DFT results

ZrSi2 (zirconium silicide) (space group Cmcm), free-standing 0.83 nm diameter [100] nanowire, 12 atoms per repeat, as Zr4Si8, 300 K, current along the wire; RPBE on rescaled r2SCAN geometries (remark: not checked against measurements; partly reconstructed from the ideal cut); ballistic conductance (Fermi level shifted by -0.2 eV): 1.84 G₀; ballistic conductance (Fermi level shifted by -0.1 eV): 2.04 G₀; ballistic conductance (Fermi level shifted by +0.1 eV): 2.40 G₀; ballistic conductance (Fermi level shifted by +0.2 eV): 3.15 G₀
Al3Ti intermetallic (space group I4/mmm), free-standing 0.75 nm diameter [001] nanowire, D022 structure, 24 atoms per repeat, as Al18Ti6, 300 K, current along the wire; PBEsol on rescaled r2SCAN geometries (remark: not checked against measurements; partly reconstructed from the ideal cut); ballistic conductance (Fermi level shifted by -0.2 eV): 1.01 G₀; ballistic conductance (Fermi level shifted by -0.1 eV): 1.01 G₀; ballistic conductance (Fermi level shifted by +0.1 eV): 1.65 G₀; ballistic conductance (Fermi level shifted by +0.2 eV): 1.51 G₀
Pt2Al3 (space group P-3m1), free-standing 0.65 nm diameter [10-10] nanowire, 15 atoms per repeat, as Al9Pt6, 300 K, current along the wire; PBEsol on rescaled r2SCAN geometries (remark: not checked against measurements; partly reconstructed from the ideal cut; very sensitive to the Fermi level); ballistic conductance (Fermi level shifted by -0.2 eV): 2.91 G₀; ballistic conductance (Fermi level shifted by -0.1 eV): 3.29 G₀; ballistic conductance (Fermi level shifted by +0.1 eV): 1.71 G₀; ballistic conductance (Fermi level shifted by +0.2 eV): 0.719 G₀
Pd2Al3 (space group P-3m1), free-standing 0.98 nm diameter [2-1-10] nanowire, 20 atoms per repeat, as Al12Pd8, 300 K, current along the wire; r2SCAN (remark: not checked against measurements); ballistic conductance (Fermi level shifted by -0.2 eV): 8.44 G₀; ballistic conductance (Fermi level shifted by -0.1 eV): 8.22 G₀; ballistic conductance (Fermi level shifted by +0.1 eV): 8.37 G₀; ballistic conductance (Fermi level shifted by +0.2 eV): 7.84 G₀
Pd2Si (palladium silicide) (space group P-62m), free-standing 1.24 nm diameter [0001] nanowire, 30 atoms per repeat, as Pd20Si10, 300 K, current along the wire; PBEsol on rescaled r2SCAN geometries (remark: not checked against measurements); ballistic conductance (Fermi level shifted by -0.2 eV): 7.98 G₀; ballistic conductance (Fermi level shifted by -0.1 eV): 6.41 G₀; ballistic conductance (Fermi level shifted by +0.1 eV): 4.44 G₀; ballistic conductance (Fermi level shifted by +0.2 eV): 5.35 G₀
Al3Zr intermetallic (space group I4/mmm), free-standing 0.94 nm diameter [100] nanowire, D023 structure, 16 atoms per repeat, as Al12Zr4, 300 K, current along the wire; RPBE on rescaled r2SCAN geometries (remark: not checked against measurements; its moments gain little, and may vanish with more k-points); ballistic conductance (Fermi level shifted by -0.2 eV): 4.50 G₀; ballistic conductance (Fermi level shifted by -0.1 eV): 3.89 G₀; ballistic conductance (Fermi level shifted by +0.1 eV): 6.09 G₀; ballistic conductance (Fermi level shifted by +0.2 eV): 4.62 G₀
Pt2Si (space group I4/mmm), free-standing 0.63 nm diameter [001] nanowire, 12 atoms per repeat, as Pt8Si4, 300 K, current along the wire; PBEsol on rescaled r2SCAN geometries (remark: not checked against measurements); ballistic conductance (Fermi level shifted by -0.2 eV): 1.90 G₀; ballistic conductance (Fermi level shifted by -0.1 eV): 2.10 G₀; ballistic conductance (Fermi level shifted by +0.1 eV): 2.92 G₀; ballistic conductance (Fermi level shifted by +0.2 eV): 2.32 G₀
TaN (tantalum nitride) (space group Fm-3m), free-standing 1.02 nm diameter [110] nanowire, 24 atoms per repeat, as Ta12N12, 300 K, current along the wire; PBEsol on rescaled r2SCAN geometries (remark: not checked against measurements); ballistic conductance: 4.70 G₀; ballistic conductance per cross-sectional area: 0.448 ×10¹⁵ S/m²; ratio to the bulk's ballistic conductance per area: 0.269; ratio to the bulk's conductivity (at the same constant relaxation time): 0.149; share of the ballistic conductance in the majority spin channel: 59 %
Os2Al3 (space group I4/mmm), free-standing 1.34 nm diameter [100] nanowire, 32 atoms per repeat, as Al19Os13, 300 K, current along the wire; PBEsol on rescaled r2SCAN geometries (remark: not checked against measurements; functionals differ widely on its moments; its moments gain little, and may vanish with more k-points); ballistic conductance: 11.9 G₀; ballistic conductance per cross-sectional area: 0.655 ×10¹⁵ S/m²; ratio to the bulk's ballistic conductance per area: 1.18; ratio to the bulk's conductivity (at the same constant relaxation time): 0.843
W2N (tungsten nitride) (space group I41/amd), free-standing 0.8 nm diameter [100] nanowire, 18 atoms per repeat, as W12N6, 300 K, current along the wire; r2SCAN (remark: not checked against measurements; partly reconstructed from the ideal cut); ballistic conductance (Fermi level shifted by -0.2 eV): 4.52 G₀; ballistic conductance (Fermi level shifted by -0.1 eV): 5.74 G₀; ballistic conductance (Fermi level shifted by +0.1 eV): 4.83 G₀; ballistic conductance (Fermi level shifted by +0.2 eV): 4.17 G₀
ScAl intermetallic (space group Pm-3m), free-standing 1.36 nm diameter [110] nanowire, 36 atoms per repeat, as Al18Sc18, 300 K, current along the wire; PBEsol on rescaled r2SCAN geometries (remark: not checked against measurements; functionals differ widely on its moments); ballistic conductance (Fermi level shifted by -0.2 eV): 3.37 G₀; ballistic conductance (Fermi level shifted by -0.1 eV): 3.65 G₀; ballistic conductance (Fermi level shifted by +0.1 eV): 5.04 G₀; ballistic conductance (Fermi level shifted by +0.2 eV): 3.91 G₀
Nb3Al intermetallic (space group Pm-3n), free-standing 0.42 nm diameter [100] nanowire, 4 atoms per repeat, as AlNb3, 300 K, current along the wire; PBEsol + non-self-consistent spin-orbit coupling on rescaled r2SCAN geometries (remark: not checked against measurements; gapped, so only thermal carriers conduct and the value is very unsure); ballistic conductance: 0.0013 G₀; ballistic conductance per cross-sectional area: 0.0007 ×10¹⁵ S/m²; ratio to the bulk's ballistic conductance per area: 0.0008; ratio to the bulk's conductivity (at the same constant relaxation time): 0.0005
Ni (space group Fm-3m), free-standing 0.48 nm diameter [100] nanowire, 6 atoms per repeat, 300 K, current along the wire; RPBE on rescaled PBEsol geometries (remark: not checked against measurements); ballistic conductance: 2.89 G₀; ballistic conductance per cross-sectional area: 1.18 ×10¹⁵ S/m²; ratio to the bulk's ballistic conductance per area: 0.671; ratio to the bulk's conductivity (at the same constant relaxation time): 0.956; share of the ballistic conductance in the majority spin channel: 52 %
Re (space group P63/mmc), free-standing 0.45 nm diameter [2-1-10] nanowire, 3 atoms per repeat, 300 K, current along the wire; PBEsol + non-self-consistent spin-orbit coupling on rescaled r2SCAN geometries (remark: not checked against measurements; functionals differ widely on its moments); ballistic conductance (Fermi level shifted by -0.2 eV): 3.70 G₀; ballistic conductance (Fermi level shifted by -0.1 eV): 4.22 G₀; ballistic conductance (Fermi level shifted by +0.1 eV): 3.46 G₀; ballistic conductance (Fermi level shifted by +0.2 eV): 2.92 G₀
Ni2Si (space group Pnma), free-standing 0.47 nm diameter [100] nanowire, 8 atoms per repeat, as Ni5Si3, 300 K, current along the wire; r2SCAN (remark: not checked against measurements; magnetic here, unlike the bulk, perhaps spuriously; functionals differ widely on its moments); ballistic conductance (Fermi level shifted by -0.2 eV): 2.29 G₀; ballistic conductance (Fermi level shifted by -0.1 eV): 1.44 G₀; ballistic conductance (Fermi level shifted by +0.1 eV): 1.81 G₀; ballistic conductance (Fermi level shifted by +0.2 eV): 2.21 G₀
TaC (tantalum carbide) (space group Fm-3m), free-standing 0.43 nm diameter [111] nanowire, 10 atoms per repeat, as Ta5C5, 300 K, current along the wire; PBEsol on rescaled r2SCAN geometries (remark: not checked against measurements; partly reconstructed from the ideal cut; very sensitive to the Fermi level; run without spin, though it may be magnetic); ballistic conductance: 1.06 G₀; ballistic conductance per cross-sectional area: 0.576 ×10¹⁵ S/m²; ratio to the bulk's ballistic conductance per area: 0.503; ratio to the bulk's conductivity (at the same constant relaxation time): 0.357
Ta2N (tantalum nitride) (space group P-3m1), free-standing 1.02 nm diameter [0001] nanowire, 30 atoms per repeat, as Ta20N10, 300 K, current along the wire; PBEsol + non-self-consistent spin-orbit coupling on rescaled r2SCAN geometries (remark: not checked against measurements; functionals differ widely on its moments; run without spin, though it may be magnetic); ballistic conductance (Fermi level shifted by -0.2 eV): 3.07 G₀; ballistic conductance (Fermi level shifted by -0.1 eV): 2.73 G₀; ballistic conductance (Fermi level shifted by +0.1 eV): 2.08 G₀; ballistic conductance (Fermi level shifted by +0.2 eV): 2.14 G₀
ZrN (space group Fm-3m), free-standing 1.07 nm diameter [110] nanowire, 24 atoms per repeat, as Zr12N12, 300 K, current along the wire; PBEsol on rescaled r2SCAN geometries (remark: not checked against measurements; another spin state competes); ballistic conductance: 5.91 G₀; ballistic conductance per cross-sectional area: 0.521 ×10¹⁵ S/m²; ratio to the bulk's ballistic conductance per area: 0.455; ratio to the bulk's conductivity (at the same constant relaxation time): 0.181; share of the ballistic conductance in the better-conducting spin channel: 50 %
OsSi (space group Pm-3m), free-standing 0.56 nm diameter [111] nanowire, 10 atoms per repeat, as Os5Si5, 300 K, current along the wire; r2SCAN (remark: not checked against measurements; partly reconstructed from the ideal cut; magnetic here, unlike the bulk, perhaps spuriously; its moments gain little, and may vanish with more k-points); ballistic conductance (Fermi level shifted by -0.2 eV): 2.82 G₀; ballistic conductance (Fermi level shifted by -0.1 eV): 2.30 G₀; ballistic conductance (Fermi level shifted by +0.1 eV): 1.76 G₀; ballistic conductance (Fermi level shifted by +0.2 eV): 2.83 G₀
Cu3Al intermetallic (space group Pmmn), free-standing 0.74 nm diameter [001] nanowire, with the a axis shorter than b, 16 atoms per repeat, as Al4Cu12, 300 K, current along the wire; RPBE on rescaled r2SCAN geometries (remark: not checked against measurements); ballistic conductance: 4.65 G₀; ballistic conductance per cross-sectional area: 0.801 ×10¹⁵ S/m²; ratio to the bulk's ballistic conductance per area: 0.855; ratio to the bulk's conductivity (at the same constant relaxation time): 0.675
AuAl2 (space group Fm-3m), free-standing 0.57 nm diameter [110] nanowire, 6 atoms per repeat, as Al4Au2, 300 K, current along the wire; RPBE on rescaled r2SCAN geometries (remark: not checked against measurements; partly reconstructed from the ideal cut; run without spin, though it may be magnetic); ballistic conductance (Fermi level shifted by -0.2 eV): 2.71 G₀; ballistic conductance (Fermi level shifted by -0.1 eV): 1.19 G₀; ballistic conductance (Fermi level shifted by +0.1 eV): 2.43 G₀; ballistic conductance (Fermi level shifted by +0.2 eV): 3.00 G₀
TaSi2 (tantalum silicide) (space group P6222), free-standing 0.83 nm diameter [2-1-10] nanowire, 18 atoms per repeat, as Ta6Si12, 300 K, current along the wire; RPBE on rescaled r2SCAN geometries (remark: not checked against measurements; partly reconstructed from the ideal cut); ballistic conductance (Fermi level shifted by -0.2 eV): 3.68 G₀; ballistic conductance (Fermi level shifted by -0.1 eV): 4.62 G₀; ballistic conductance (Fermi level shifted by +0.1 eV): 2.41 G₀; ballistic conductance (Fermi level shifted by +0.2 eV): 2.90 G₀
HfN (hafnium nitride) (space group Fm-3m), free-standing 0.76 nm diameter [100] nanowire, 18 atoms per repeat, as Hf9N9, 300 K, current along the wire; PBEsol + non-self-consistent spin-orbit coupling on rescaled r2SCAN geometries (remark: not checked against measurements); ballistic conductance (Fermi level shifted by -0.2 eV): 5.09 G₀; ballistic conductance (Fermi level shifted by -0.1 eV): 5.87 G₀; ballistic conductance (Fermi level shifted by +0.1 eV): 7.44 G₀; ballistic conductance (Fermi level shifted by +0.2 eV): 8.98 G₀
Al3Hf intermetallic (space group I4/mmm), free-standing 0.48 nm diameter [110] nanowire, D022 structure, 6 atoms per repeat, as Al4Hf2, 300 K, current along the wire; PBEsol on rescaled r2SCAN geometries (remark: not checked against measurements; partly reconstructed from the ideal cut); ballistic conductance (Fermi level shifted by -0.2 eV): 2.41 G₀; ballistic conductance (Fermi level shifted by -0.1 eV): 1.72 G₀; ballistic conductance (Fermi level shifted by +0.1 eV): 1.69 G₀; ballistic conductance (Fermi level shifted by +0.2 eV): 1.58 G₀